Computed values

* rhombohedral germanium telluride [R3m, #160], polar rhombohedral structure, [2-1-10] uniaxial tension, remaining stresses fully relaxed: RPBE (remark: the same calculation in r2SCAN missed its lab check; in r2SCAN an instability sets in before the peak) tensile σ_ideal (first true-stress peak) 6.58 GPa
* cubic boron phosphide [F-43m, #216], gallium on the phosphorus sublattice at the B-core 30° Shockley partial dislocation, Burgers vector 1/6⟨112⟩, line along ⟨110⟩, glide plane (111), core structure: glide set, with its core atoms paired along the line, one defect per 12.8 Å of line: r2SCAN d_NN(Ga) at the dislocation core, q = 0 2.07 angstrom, Löwdin charge on Ga at the dislocation core in charge state 0 0.34 e, distance of the lowest-energy site from the dislocation core centre, charge state 0 1.7 angstrom, Voronoi excess volume, before segregation, of its most favourable core site at charge 0 11.2 %
* amorphous In-Ga-Zn oxide (In:Ga:Zn = 2:1:2), O atom (bonded to 3 In and 1 Zn; 3.36 Å from the defect) at an O vacancy with one H 2.2 Å away (charge -1; as H on metal; the missing O was bonded to 2 In and 1 Zn; the metals nearest to the vacant site are Zn at 1.7 Å, In at 2.0 Å, In at 2.4 Å, Zn at 2.9 Å and Ga at 3.5 Å): HSE06 on r2SCAN geometries (remark: such values missed their lab check; a learned potential made the glass; metals trap two of the electrons, and in HSE06 such forms are almost never as stable as charge +1) ¹⁷O quadrupole coupling C_Q (eQV_zz/h) 2.59 MHz
* a-InGaZnO (In:Ga:Zn = 3:2:1), O atom (bonded to 1 Ga and 3 Zn; 3.01 Å from the defect) at an O vacancy with one H 2.4 Å away (charge -1; as H on metal; the missing O was bonded to 1 In, 1 Ga and 2 Zn; the metals nearest to the vacant site are In at 1.7 Å, In at 1.9 Å, Ga at 2.5 Å, In at 2.5 Å and In at 3.4 Å): LAK on r2SCAN geometries (remark: such values missed their lab check; a learned potential made the glass; it may ionize in a larger cell; metals trap two of the electrons, and in HSE06 such forms are almost never as stable as charge +1) ¹⁷O quadrupole coupling C_Q (eQV_zz/h) -2.50 MHz
* cubic molybdenum [Im-3m, #229], O_i–P_Mo defect pair, pair at 1.81 Å in a cell of 108 lattice sites, no bridging host atoms, 5 Mo in the first shell of O: PBEsol on rescaled r2SCAN geometries (remark: not checked against measurements; the interaction reaches far, so further shells and periodic images may matter) pair binding energy (positive when binding is favorable) 0.773 eV
* amorphous In-Ga-Zn oxide (In:Ga:Zn = 2:3:1), O atom (neighbours Ga at 1.85 Å (which has 4 O), Ga at 1.95 Å (5 O), Ga at 1.96 Å (4 O)), defect-free, quenched sample 3, 1 eV broadening, energy scale calibrated to ZnO's measured peak: LAK with a full core hole on r2SCAN geometries (remark: such values missed their lab check; a learned potential made the glass) O K-edge absorption onset at a cross section of 0.25 Mb 532.11 eV, intensity-weighted mean energy of the O K-edge absorption (528–548 eV) 538.82 eV, O K-edge XANES peak energy (peak 1 of 3) 534.4 eV, position of the 2nd of 3 oxygen K-edge absorption peaks 538.4 eV, energy position of peak 3 of 3 in the O K-edge absorption spectrum 541.4 eV
* rearranged form of bare β-Ga2O3(010), then modified (O replaced by 2 Cl: 0.7 per nm²), recoil ejection of GaCl from the surface, outward-normal kick to the whole GaCl group incl. shared ligands, 3 Ga-O and 1 Cl-Ga bonds to the surface, Ga 0.93 Å below the highest atom, 1.37 nm² cell, 0 K: r2SCAN molecular dynamics (remark: not checked against measurements) est. post-escape outward K.E. of GaClO (recoil energy 10.31 eV) 0.37 eV, est. post-escape outward K.E. of GaClO (recoil energy 11.03 eV) 1.40 eV
* bare Cu(100), ordered monolayer of the alcohol C8H18O (R-OH → RO* + ½ H2, R = octyl): r2SCAN+rVV10 on rev-vdW-DF2 geometries (remark: not checked against measurements; a small difference, which magnifies errors) differential reaction energy per molecule from 3.94 to 4.51 molecules/nm² (negative = favorable) -1.4 eV, differential reaction energy per molecule from 4.51 to 5.26 molecules/nm² (negative = favorable) -1.4 eV
* Al on Ga's site near the interface of amorphous Al2O3 on amorphous InGaZnO4, 2.2 Å into the amorphous InGaZnO4 from interface 1: r2SCAN (remark: one site in one model; a metastable level in HSE06; includes a wider rearrangement of the stack; involves a charge at which the stack's own anions bond to each other; the same calculation in HSE06 missed its lab check) thermodynamic charge-state transition energy (+2/+1) measured from the valence band top of amorphous InGaZnO4 0.86 eV
* Si(100)-(2×1):NH2,H (1 NH2 + 1 H per dimer, all NH2 on one side of the row), reaction N-H* + Ti(NMe2)4 → N-Ti(NMe2)3* + HNMe2 (first ligand exchange), 1.18 nm² surface cell: HSE06-D3(BJ)//r2SCAN+rVV10 with a ωB97M-V cluster correction (remark: r2SCAN+rVV10 missed its lab check on barriers) activation energy E_a measured from the adsorbed state 0.68 eV, barrier height measured from the separated reactants -0.05 eV, reverse activation barrier E_a,r with respect to the adsorbed products 0.66 eV, overall E_a (max. rise from any state to a later state, incl. desorption) 0.68 eV
* regular Si-O bond near the interface of HfO2/nitrided SiO2 on Si(001), 1.4 Å into the amorphous SiO2 from interface 2, the first interface of SiO2 with HfO2, total charge 0, reaction: Si-O + H2 → Si-H + H-O: RPBE (remark: one path at one site in one model; an end point may not be fully relaxed; not checked against measurements) relative energy of the transition state (zero: separated neutral site and H2 gas molecule) 2.43 eV, E_FS − E(site⁰) − E(H2, gas) 1.86 eV
* Rh(CH2CHCH2)3 on N/Rh(111) at an N precoverage of 3.8 atoms/nm², 1.57 nm² surface supercell: r2SCAN+rVV10//rev-vdW-DF2 (remark: the same calculation in rev-vdW-DF2 missed its lab check on clean surfaces; the slab's lower magnetic state isn't used) E_ads (negative if bound) -1.83 eV